Calculated properties

a Si vacancy with added 3 H near the interface of amorphous SiO2 on amorphous InGaZnO4, 1.8 Å into the amorphous SiO2 from interface 1 by TASK (remark: one site in one model; includes a wider rearrangement of the stack; an unsure charge correction; the same calculation in HSE06 missed its lab check) → (+1/-1) charge transition level above the VBM of amorphous InGaZnO4 0.28 eV
H-decorated Al vacancy near the interface of amorphous Al2O3 on amorphous InGaZnO4, distance from interface 1 into the amorphous Al2O3: 1.8 Å by TASK (remark: one site in one model; the glass itself may hold the carrier; the passivant doesn't stay bonded at the defect; its depth differs with its charge; the same calculation in HSE06 missed its lab check) → (0/-2) charge transition level above the VBM of amorphous InGaZnO4 0.22 eV
interstitial O near the interface of amorphous HfO2 on amorphous InGaZnO4, 4.5 Å into the amorphous InGaZnO4 from interface 2, bonded to 2 O at charge +2, bonded to 1 In + 2 Zn at charge -2 by r2SCAN (remark: one site in one model; the glass itself may hold the carrier; the defect moves or rebonds away from this site; not converged with the cell's size; its depth differs with its charge; the same calculation in HSE06 missed its lab check) → (0/-2) charge transition level above the VBM of amorphous InGaZnO4 0.88 eV